Simulation summary

The band of the O-H stretch of hydrogen-bonded OH bonded to Si (the lower in wavenumber of 2 such; one mode per cell) at the reacting site after the step Hf-O-H* + SiCl4 → Hf-O-SiCl3* + HCl (earlier: HfCl4 binds at O-H and loses Cl as HCl, then H2O replaces the grafted group's Cl with OH, releasing HCl (three times)) on Q³ α-cristobalite SiO2(101) surface (4.9 SiOH nm⁻²) (1.6 nm² per periodic cell) was studied in DFT-PBEsol (remark: the product may have lower forms), where its mean length of the stretching bonds equals 1.002 Å.

The band of the symmetric Si-Cl stretch of Cl bonded to Si (one mode per cell) at the reacting site after the step SiCl2(g) + Cl* → SiCl3* (at a surface Si atom) on Cl-terminated Si(110) (1.3 nm² per periodic cell) was studied in rev-vdW-DF2 (remark: the product may have lower forms), where its mean length of the stretching bonds equals 2.053 Å.